DFT results

## C15 HfNi2, r2SCAN structure
LAK + Boltzmann transport with a constant mean free path results
remark: the same calculation in r2SCAN missed its lab check; the mean Hall coefficient's sign depends on the scattering that is assumed
ordinary weak-field Hall coefficient at 295 K (negative if electron-like): 3.81 ×10⁻¹⁰ m³/C

## non-crystalline In–Ga–Zn oxide with [In]:[Ga]:[Zn] = 2:2:1, O atom (bonded to 1 In, 1 Ga and 2 Zn at 1.97 to 2.20 Å), defect-free, quenched sample 4
HSE06 on r²SCAN geometries results
remark: such values missed their lab check; a learned potential made the glass
quadrupole coupling C_Q of ¹⁷O: 1.85 MHz

## the reaction CH3C(CH)NCH* → CH2C(CH)NCH* + H* on Si-terminated CoSi2(111)
optB88-vdW//rev-vdW-DF2 results
remark: the same calculation in rev-vdW-DF2 missed its lab check
activation barrier from the adsorbed reactant: 1.07 eV

## a-Si3N4 slab terminated by NH2 (4.3 nm⁻²) and NH (4.3 nm⁻²), reaction [C7H5O2]* + HfCl4 → Cl* + [C7H5O2]HfCl3 at a full inhibitor layer of benzoic acid (bound by PhCOOH + NH2* → C7H5O2* + NH3; 4.3 per nm²), 1.16 nm² cell
HSE06-D3(BJ)//r²SCAN+rVV10 results
remark: not checked against measurements; its edge-sharing tetrahedra may be unusually reactive; one patch of a glass that a learned potential made; the slab has a lower form
reaction energy (from the separated reactants to the adsorbed products): 0.59 eV
reaction energy (from the separated reactants to the separated products): 0.35 eV